Calculated properties

## Al2SiTe(110) surface (I-42d), 6.3 Å thick film
HISS results
calculated bandgap energy: 0.6 eV

## SrTl3, (111) film, about 8 Å thick, with La for the outermost Sr
HSE06 results
calculated bandgap energy: 0.0 eV

## half-Heusler LiGaSi(110) surface, 4.1 Å thick film
PBEsol results
calculated bandgap energy: 0.0 eV

## InLaGa (P-62m)
r2SCAN results
calculated bandgap energy: 0.0 eV

## LaIrAl2(11-20) surface (R3m), 4.4 Å thick film
LDA results
calculated bandgap energy: 0.0 eV

## Al5P4As (Cm)
HISS results
calculated bandgap energy: 2.5 eV

## Mg3IrAu2(110) surface (P4/mmm), 13.4 Å thick film
HSE06 results
calculated bandgap energy: 0.0 eV

## MgCuP (P63mc)
HSE12s results
calculated bandgap energy: 1.0 eV

## BaAu2SnSeS3 (P1)
DD-RSH-CAM results
calculated bandgap energy: 2.3 eV

## ScZrCu4Ga2(11-20) surface (P-6m2), 6.2 Å thick film
HSE06 results
calculated bandgap energy: 0.0 eV

## CaLa2Zn(010) surface (Immm), 10.8 Å thick film
LDA results
calculated bandgap energy: 0.0 eV

## ScCoRhSn (Pmmm)
r2SCAN results
calculated bandgap energy: 0.0 eV

## AuAl(001) surface (P4/nmm), 15.8 Å thick film
r2SCAN results
calculated bandgap energy: 0.0 eV
experiment: bulk AuAl (monoclinic B31, P21/m): band gap 0 eV (metallic, no gap)

## Zr5Al3 (I4/mcm)
HSE06 results
calculated bandgap energy: 0.0 eV

## Sc2InN3 (Pmmn)
HSE06 results
calculated bandgap energy: 2.0 eV

## hafnium monoboride (HfB) (Cmcm), (001)-oriented surface, 8.0 Å thick film
PBEsol results
calculated bandgap energy: 0.0 eV
experiment: bulk HfB (cubic, Fm-3m): band gap 0 eV (a metal, no gap)

## LaIrAs2, (11-20) film, about 10 Å thick (on the ordered crystal's own axes), with Y for the outermost La
HSE06 results
calculated bandgap energy: 0.0 eV

## plutonium tribromide (PuBr3) (Cmcm)
optPBE-vdW results
remark: doubtful
calculated bandgap energy: 0.0 eV

## UO2F2 (R-3m), sheet, 3 layers
HISS+SOC results
calculated bandgap energy: 6.0 eV

## Nb3WRh4Ni8 (I4/mmm)
WC results
calculated bandgap energy: 0.0 eV

## NiGeO3(0001) surface (R-3), 18.2 Å thick film
HSE06 results
calculated bandgap energy: 4.3 eV

## Sr2CaIn2As4(010) surface (C2/m), 8.5 Å thick film
r2SCAN results
calculated bandgap energy: 0.2 eV

## Ru12Al2Ga (I4/m)
SOGGA results
calculated bandgap energy: 0.0 eV

## Y6SiSe3S2 (C2/m)
LDA results
calculated bandgap energy: 0.0 eV